Relaxed structures from a DFT study of an ordered monolayer of the carboxylic acid C9H18O2 (R-COOH → RCOO* + H*, R = octyl, H* on a surface anion) on bare tetragonal SrTiO3(001), TiO2-ended

They can include metastable forms, forms that only their symmetry keeps from distorting, and reference structures, such as a clean host or a free molecule. Many lattices were held, and may come from another functional. Learned potentials proposed many of the starting structures, and made any amorphous part.

A slab (27 C, 54 H, 38 O, 8 Sr and 12 Ti atoms), relaxed in rev-vdW-DF2 with the first 20 atoms held:
139
Lattice="5.5023 0 0 0 11.0046 0 0 0 42" pbc="T T F"
O 1.368 1.44 1.019
O 4.113 1.425 1.011
O 1.376 4.192 1.007
O 4.133 4.176 1
O 1.368 6.943 1.019
O 4.113 6.927 1.011
O 1.376 9.694 1.007
O 4.133 9.678 1
Ti 2.747 2.672 1.094
Ti 5.495 5.42 1.092
Ti 2.747 8.175 1.094
Ti 5.495 10.922 1.092
Sr 5.501 2.709 2.84
Sr 2.739 5.46 2.839
Sr 5.501 8.211 2.84
Sr 2.739 10.963 2.839
O 5.492 0.015 2.94
O 2.755 2.787 2.94
O 5.492 5.518 2.94
O 2.755 8.289 2.94
O 1.296 4.051 4.823
O 1.288 9.57 4.838
O 1.438 1.311 4.939
Ti 2.731 2.728 4.927
O 4.041 4.221 4.899
Ti 5.485 5.458 4.935
O 1.449 6.827 4.928
O 4.037 9.734 4.881
Ti 5.492 10.943 4.929
O 4.197 1.464 4.991
O 4.199 6.967 4.991
Ti 2.738 8.227 4.956
Sr 2.727 0 6.806
Sr 5.486 2.754 6.826
Sr 2.679 5.428 6.828
O 2.691 2.872 6.885
O 0.133 5.359 6.861
Sr 5.489 8.246 6.851
O 2.704 8.456 6.885
O 0.055 10.855 6.929
O 4.043 6.777 8.341
O 4.039 1.244 8.677
O 1.317 1.523 8.664
O 4.254 4.026 8.744
O 1.278 7.047 8.723
Ti 5.325 5.493 8.814
Ti 2.734 8.046 8.845
Ti 0.007 0.165 8.873
Ti 2.769 2.687 8.857
O 1.547 4.342 9.049
O 4.564 9.401 9.024
O 1.864 9.894 9.074
H 2.488 10.459 9.579
H 4.929 9.073 9.916
H 1.873 4.643 9.993
O 4.912 6.03 10.706
O 3.241 7.563 10.74
O 0.167 0.188 10.846
O 2.876 2.613 10.846
C 4.093 6.798 11.318
O 0.127 9.021 11.423
O 2.269 4.688 11.463
C 0.493 10.195 11.631
C 2.658 3.527 11.745
H 2.403 10.705 12.338
C 4.116 6.808 12.824
C 1.402 10.535 12.788
H 3.95 1.283 13.146
H 5.202 4.961 13.099
H 0.714 6.389 13.051
H 3.131 6.422 13.144
H 4.158 7.867 13.131
H 1.096 0.506 13.202
H 4.957 2.733 13.187
C 2.825 3.149 13.197
C 5.257 6.009 13.442
H 1.673 8.482 13.362
H 1.894 2.622 13.484
C 4.028 2.289 13.593
H 2.829 4.089 13.77
C 1.476 9.449 13.854
H 0.488 9.348 14.344
H 3.534 9.786 14.415
C 2.543 9.729 14.909
C 5.25 6.059 14.97
C 4.095 2.217 15.121
H 1.848 5.624 15.207
H 0.707 1.787 15.342
H 0.809 4.197 15.254
H 5.323 7.111 15.308
H 5.173 0.349 15.373
H 4.278 5.684 15.352
H 2.372 10.723 15.363
H 3.136 1.812 15.501
H 4.153 3.249 15.521
C 0.881 5.247 15.595
H 2.75 7.677 15.566
C 5.24 1.4 15.715
C 2.586 8.675 16.014
H 1.596 8.627 16.51
H 4.653 8.986 16.565
C 0.91 5.28 17.122
C 3.663 8.948 17.062
C 5.232 1.447 17.244
H 3.015 4.83 17.315
H 1.972 3.408 17.368
H 5.446 4.905 17.514
H 0.993 6.328 17.467
H 3.502 9.955 17.494
H 1.829 1.01 17.552
H 4.254 1.078 17.609
H 5.293 2.502 17.573
H 0.781 10.59 17.592
C 2.052 4.457 17.716
H 3.864 6.91 17.762
C 0.846 0.644 17.91
C 3.705 7.918 18.189
H 2.717 7.884 18.691
H 0.27 8.227 18.72
C 2.101 4.482 19.244
C 4.788 8.21 19.226
C 0.806 0.718 19.438
H 3.168 2.596 19.502
H 4.221 4.023 19.454
H 1.138 4.112 19.645
H 2.189 5.529 19.588
H 4.636 9.228 19.628
H 2.904 0.233 19.792
H 5.318 0.373 19.79
H 0.885 1.774 19.753
C 3.248 3.65 19.814
H 1.817 9.831 19.841
H 4.997 6.183 20.004
C 1.903 10.897 20.109
C 4.817 7.205 20.375
H 3.267 3.677 20.915
H 3.857 7.199 20.918
H 0.109 7.442 21.101
H 1.858 10.974 21.206

A slab (27 C, 54 H, 38 O, 8 Sr and 12 Ti atoms), relaxed in rev-vdW-DF2 with the first 20 atoms held:
139
Lattice="-5.5023 5.5023 0 -5.5023 -5.5023 0 0 0 42" pbc="T T F"
O -6.892 -4.077 1.011
O -4.134 -4.062 1.019
O -9.629 -1.311 1.007
O -6.871 -1.326 1
O -4.126 -1.31 1.007
O -1.369 -1.326 1
O -6.892 1.425 1.011
O -4.134 1.44 1.019
Ti -5.509 -0.082 1.092
Ti -8.258 2.672 1.094
Ti -2.755 2.672 1.094
Ti -5.51 5.42 1.092
Sr -5.503 -2.794 2.84
Sr -8.266 -0.042 2.839
Sr -2.763 -0.042 2.839
Sr -5.503 2.709 2.84
O -5.512 -5.487 2.94
O -8.249 -2.715 2.94
O -2.747 -2.715 2.94
O -5.512 0.015 2.94
O -6.948 1.321 4.801
O -1.441 1.304 4.846
O -4.195 -4.052 4.856
O -6.814 -1.433 4.884
Ti -5.539 -0.02 4.942
Ti -0.019 -0.018 4.93
O -4.189 1.445 4.904
Ti -8.265 2.692 4.932
Ti -2.766 2.725 4.932
O -9.574 -1.31 4.97
O -4.069 -1.316 5.021
O -6.817 4.072 4.995
Sr -5.573 -2.773 6.785
Sr -2.78 0.032 6.792
O -5.467 -5.326 6.904
O -8.122 -2.802 6.863
Sr -8.282 -0.058 6.886
O -5.655 0.153 6.871
O -8.159 2.514 6.913
Sr -5.524 2.694 6.851
O -4.214 -1.485 8.362
O -1.474 -1.238 8.622
O -4.214 4.015 8.631
O -3.948 1.285 8.667
Ti -2.834 -2.598 8.8
O -6.951 -1.177 8.793
Ti -5.529 5.361 8.833
Ti -5.52 -0.127 8.854
Ti -2.881 2.709 8.865
O -6.559 -3.881 8.967
O -9.28 1.199 9.045
O -6.563 1.652 9.216
H -5.952 2.213 9.743
H -6.218 -3.472 9.838
H -8.979 0.839 9.98
O -3.205 -2.026 10.738
O -4.846 -0.457 10.704
O -5.433 5.187 10.791
O -2.847 2.659 10.855
C -4.046 -1.256 11.31
O -6.189 -3.099 11.424
O -8.873 0.331 11.424
C -7.407 -3.14 11.705
C -9.977 -0.199 11.672
C -4.169 -1.279 12.811
H -2.443 0.732 12.866
H -4.925 3.639 12.883
H -5.145 -1.761 12.985
C -2.357 1.821 13.045
C -4.793 4.729 13.031
H -4.293 -0.239 13.157
H -8.473 2.465 13.18
H -3.376 2.175 13.268
H -5.791 5.101 13.32
H -2.102 -1.526 13.423
C -3.08 -2.015 13.582
H -8.259 -0.751 13.755
H -5.879 -3.71 13.883
C -9.267 -0.481 14.118
C -6.9 -3.45 14.21
H -9.233 0.607 14.303
H -6.878 -2.376 14.471
C -3.421 -2.049 15.073
H -4.358 -2.616 15.211
H -1.731 0.155 15.181
H -4.11 3.194 15.229
C -9.591 -1.217 15.417
H -3.649 -1.022 15.422
C -1.766 1.228 15.445
H -7.594 1.832 15.636
H -2.815 1.431 15.736
H -5.115 4.548 15.735
H -6.907 3.438 15.867
C -7.842 2.857 15.973
H -5.309 -4.255 16.347
H -7.59 -1.117 16.257
C -6.35 -4.025 16.641
C -8.633 -0.917 16.57
H -8.675 0.162 16.806
H -6.359 -2.95 16.9
C -2.77 -2.668 17.441
H -3.688 -3.273 17.539
H -1.146 -0.425 17.616
H -3.428 2.701 17.594
H -3.062 -1.644 17.748
C -8.961 -1.721 17.828
C -1.206 0.648 17.874
H -6.913 1.281 18.104
H -4.504 3.992 18.122
H -2.263 0.831 18.151
H -6.3 2.916 18.335
C -7.217 2.302 18.408
H -6.992 -1.596 18.731
H -10.264 0.699 18.801
C -8.049 -1.428 19.018
C -5.808 -4.581 19.079
H -5.831 -3.503 19.326
H -8.122 -0.357 19.278
H -8.609 1.651 19.923
C -7.704 2.278 19.858
H -2.815 2.163 19.989
H -2.528 -2.208 20.149
H -6.12 4.531 20.053
C -8.387 -2.269 20.25
C -0.674 0.099 20.314
H -3.942 3.407 20.518
H -1.731 0.289 20.58
H -6.289 0.769 20.552
C -6.655 1.768 20.844
H -5.781 2.437 20.879
H -6.435 -2.072 21.207
H -9.734 0.14 21.305
C -5.286 -5.13 21.526
C -7.504 -1.967 21.459
H -5.336 -4.073 21.831
H -7.656 -0.936 21.816
H -7.059 1.693 21.866
H -7.72 -2.647 22.298
H -5.586 5.261 22.391

A slab (27 C, 54 H, 38 O, 8 Sr and 12 Ti atoms), relaxed in rev-vdW-DF2 with the first 20 atoms held:
139
Lattice="5.5023 0 0 0 11.0046 0 0 0 42" pbc="T T F"
O 1.368 1.44 1.019
O 4.113 1.425 1.011
O 1.376 4.192 1.007
O 4.133 4.176 1
O 1.368 6.943 1.019
O 4.113 6.927 1.011
O 1.376 9.694 1.007
O 4.133 9.678 1
Ti 2.747 2.672 1.094
Ti 5.495 5.42 1.092
Ti 2.747 8.175 1.094
Ti 5.495 10.922 1.092
Sr 5.501 2.709 2.84
Sr 2.739 5.46 2.839
Sr 5.501 8.211 2.84
Sr 2.739 10.963 2.839
O 5.492 0.015 2.94
O 2.755 2.787 2.94
O 5.492 5.518 2.94
O 2.755 8.289 2.94
O 1.25 6.989 4.831
O 4.038 1.296 4.905
O 1.275 1.502 4.883
O 1.496 4.27 4.927
Ti 0.017 5.48 4.911
O 4.025 6.79 4.938
Ti 2.739 8.212 4.919
O 1.453 9.717 4.888
Ti 5.492 11.002 4.932
Ti 2.733 2.742 4.986
O 4.25 4.055 4.975
O 4.178 9.548 4.966
O 0.097 0.002 6.847
Sr 2.702 0.071 6.767
Sr 0.028 8.291 6.757
O 2.743 2.737 6.886
Sr 5.452 2.755 6.911
Sr 2.786 5.428 6.941
O 0.08 5.572 6.943
O 2.602 8.1 6.899
O 4.003 9.725 8.357
O 1.446 1.135 8.737
O 4.162 1.416 8.701
O 1.353 4.022 8.703
Ti 5.33 0.093 8.819
O 4.41 7.061 8.769
Ti 2.983 8.306 8.775
O 4.133 4.211 8.941
Ti 0.08 5.579 8.857
Ti 2.472 2.617 9.036
O 1.176 9.288 8.954
O 1.759 6.62 9.119
H 0.676 8.753 9.606
H 4.226 3.974 9.902
H 2.139 6.142 9.966
O 4.912 10.485 10.716
O 3.335 8.842 10.782
O 1.195 2.529 10.933
O 3.381 2.662 10.924
O 5.502 5.54 10.896
C 4.09 9.71 11.327
O 2.191 5.626 11.408
C 2.268 2.584 11.59
C 0.975 5.665 11.737
C 4.068 9.837 12.836
H 1.968 10.34 13.002
C 2.302 2.561 13.092
H 4.057 6.495 13.076
H 4.499 10.819 13.091
C 0.656 5.956 13.189
H 4.77 9.074 13.229
H 0.194 2.983 13.254
H 2.331 8.632 13.282
H 3.05 1.812 13.41
H 2.719 3.539 13.4
H 1.027 6.987 13.355
H 0.603 1.296 13.526
H 4.349 4.822 13.519
C 2.694 9.655 13.481
C 0.939 2.328 13.739
C 4.72 5.85 13.679
H 1.323 5.322 13.798
C 2.754 9.923 14.986
C 0.967 2.579 15.245
C 4.666 6.215 15.165
H 0.664 10.437 15.224
H 3.146 10.946 15.154
H 2.574 6.766 15.305
H 5.043 7.249 15.293
H 4.372 3.083 15.411
H 1.349 3.603 15.43
H 3.493 9.24 15.45
H 1.04 8.749 15.596
H 1.696 1.9 15.728
H 2.91 5.08 15.726
H 5.378 5.573 15.721
C 1.415 9.784 15.709
H 4.742 1.4 15.815
C 3.296 6.113 15.83
C 5.11 2.439 15.928
C 1.505 10.133 17.196
H 1.881 0.166 17.3
C 3.34 6.489 17.312
C 5.153 2.809 17.41
H 3.709 7.53 17.406
H 4.91 10.618 17.438
H 0.018 3.85 17.506
H 1.238 6.975 17.499
H 3.053 3.303 17.592
H 2.265 9.488 17.679
H 4.089 5.857 17.827
H 0.4 2.177 17.925
H 5.326 8.959 17.885
C 0.179 10.006 17.946
H 1.644 5.321 17.973
C 1.998 6.369 18.03
H 3.448 1.643 18.057
C 3.808 2.689 18.123
C 0.27 10.427 19.413
H 0.624 0.469 19.463
C 2.058 6.805 19.495
H 2.402 7.855 19.54
C 3.864 3.117 19.59
H 4.21 4.166 19.642
H 5.434 7.249 19.7
H 3.655 10.895 19.665
H 1.738 3.567 19.792
H 1.042 9.821 19.922
H 2.827 6.211 20.023
H 4.629 2.517 20.117
C 0.718 6.674 20.217
H 4.102 9.255 20.185
C 4.444 10.302 20.158
H 2.189 1.935 20.335
C 2.521 2.986 20.307
H 0.39 5.622 20.252
H 4.526 10.653 21.199
H 2.577 3.345 21.347
H 0.775 7.041 21.254

A slab (9 C, 18 H, 18 O, 4 Sr and 6 Ti atoms), relaxed in rev-vdW-DF2 with the first 10 atoms held:
55
Lattice="5.5023 0 0 0 5.5023 0 0 0 42" pbc="T T F"
O 1.368 1.44 1.019
O 4.113 1.425 1.011
O 1.376 4.192 1.007
O 4.133 4.176 1
Ti 2.747 2.672 1.094
Ti 5.495 5.42 1.092
Sr 5.501 2.709 2.84
Sr 2.739 5.46 2.839
O 5.492 0.015 2.94
O 2.755 2.787 2.94
O 1.339 4.104 4.798
O 1.409 1.356 4.902
Ti 2.723 2.72 4.938
O 4.085 4.184 4.918
Ti 5.497 5.443 4.934
O 4.161 1.428 5.021
Sr 5.491 2.736 6.839
Sr 2.708 5.456 6.809
O 2.608 2.926 6.883
O 0.174 5.367 6.887
O 4.07 1.322 8.366
Ti 5.343 0.01 8.826
O 1.327 1.521 8.777
Ti 2.754 2.596 8.826
O 4.266 4.084 8.78
O 1.587 4.344 9.235
H 2.203 4.958 9.69
O 3.355 2.215 10.744
O 4.982 0.624 10.765
C 4.308 1.567 11.305
H 0.052 3.825 11.935
H 1.237 2.576 12.352
C 4.671 1.987 12.703
C 0.292 3.045 12.68
H 3.774 2.423 13.171
H 4.987 1.108 13.287
H 1.477 5.462 13.359
H 2.546 4.217 14.013
C 0.443 3.687 14.059
C 1.569 4.715 14.171
H 4.988 4.18 14.322
H 0.592 2.9 14.824
H 2.635 1.687 14.917
C 1.562 5.418 15.531
H 3.666 0.421 15.593
H 0.589 0.428 15.664
C 2.689 0.928 15.72
H 1.612 4.657 16.335
H 3.764 3.41 16.459
C 2.659 1.632 17.077
H 1.685 2.143 17.197
H 4.776 2.145 17.188
C 3.793 2.642 17.249
H 2.707 0.874 17.882
H 3.738 3.157 18.221

A slab (9 C, 18 H, 18 O, 4 Sr and 6 Ti atoms), relaxed in rev-vdW-DF2 with the first 10 atoms held:
55
Lattice="5.5023 0 0 0 5.5023 0 0 0 42" pbc="T T F"
O 1.368 1.44 1.019
O 4.113 1.425 1.011
O 1.376 4.192 1.007
O 4.133 4.176 1
Ti 2.747 2.672 1.094
Ti 5.495 5.42 1.092
Sr 5.501 2.709 2.84
Sr 2.739 5.46 2.839
O 5.492 0.015 2.94
O 2.755 2.787 2.94
O 1.428 1.335 4.783
Ti 5.476 0.009 4.938
O 4.177 1.423 4.913
Ti 2.697 2.73 4.933
O 1.354 4.098 4.907
O 4.102 4.168 5.035
Sr 2.698 0.04 6.809
Sr 5.476 2.77 6.827
O 0.18 0.142 6.88
O 2.596 2.574 6.887
O 4.066 4.182 8.363
O 4.28 1.437 8.749
Ti 5.339 0.004 8.824
Ti 2.752 2.909 8.823
O 1.319 3.975 8.78
O 1.596 1.156 9.248
H 2.205 0.544 9.715
O 4.934 4.899 10.717
O 3.423 3.229 10.758
H 0.591 2.396 11.145
C 4.543 3.737 11.109
C 0.012 2.938 11.925
H 4.227 1.273 12.447
H 0.73 3.631 12.39
H 1.099 0.547 12.61
C 4.977 1.922 12.93
C 0.64 1.084 13.463
H 1.427 1.762 13.849
H 4.468 2.445 13.762
H 1.944 4.258 14.152
H 4.997 4.89 14.184
C 0.278 0.079 14.554
C 1.5 4.786 15.02
H 5.332 0.609 15.417
H 2.28 5.492 15.365
H 2.863 2.455 15.673
H 0.429 3.068 15.795
C 1.214 3.774 16.129
C 2.457 2.99 16.553
H 3.246 3.701 16.864
H 0.795 4.3 17.009
H 1.405 1.271 17.39
C 2.187 1.993 17.679
H 3.091 1.42 17.941
H 1.841 2.509 18.589

A slab (9 C, 18 H, 18 O, 4 Sr and 6 Ti atoms), relaxed in rev-vdW-DF2 with the first 10 atoms held:
55
Lattice="5.5023 0 0 0 5.5023 0 0 0 42" pbc="T T F"
O 1.368 1.44 1.019
O 4.113 1.425 1.011
O 1.376 4.192 1.007
O 4.133 4.176 1
Ti 2.747 2.672 1.094
Ti 5.495 5.42 1.092
Sr 5.501 2.709 2.84
Sr 2.739 5.46 2.839
O 5.492 0.015 2.94
O 2.755 2.787 2.94
O 4.186 4.078 4.799
O 4.101 1.341 4.911
Ti 2.725 2.761 4.94
O 1.433 4.178 4.913
Ti 5.445 5.479 4.935
O 1.35 1.419 5.021
Sr 2.724 0.012 6.831
Sr 5.448 2.789 6.813
O 2.925 2.894 6.883
O 5.358 5.328 6.886
O 1.325 1.424 8.365
Ti -0.001 0.158 8.825
O 4.084 1.243 8.775
Ti 2.586 2.747 8.826
O 1.506 4.167 8.769
O 4.327 3.924 9.244
H 4.939 3.309 9.703
O 2.228 2.125 10.746
O 0.637 0.506 10.75
C 1.646 1.107 11.257
H 3.146 0.056 12.282
C 2.204 0.573 12.555
H 1.508 5.317 12.943
H 0.795 2.947 13.132
H 3.22 2.377 13.195
C 2.477 1.664 13.595
C 1.209 2.413 14.01
H 0.434 1.683 14.316
H 2.933 1.191 14.483
H 5.325 4.748 14.63
H 2.254 4.108 14.863
C 1.443 3.408 15.146
C 0.192 4.202 15.523
H 4.883 3.501 15.801
H 1.815 2.865 16.038
H 4.332 1.051 16.138
H 1.235 0.388 16.391
C 0.419 5.193 16.665
C 4.672 0.493 17.03
H 3.851 5.298 17.283
H 0.776 4.645 17.559
H 0.207 2.176 17.951
C 4.896 1.468 18.185
H 3.991 2.057 18.402
H 5.178 0.933 19.106
